Crystal; Space group; System; Functional; DOS near EF (about ±0.4 eV) [states/eV per atom]
Ti4GaC3 MAX phase; -; -; LAK; 0.234
SrScSb; P4/nmm; neutral Sr interstitial, calculated in a cell of 24 atoms; r2SCAN; 0.933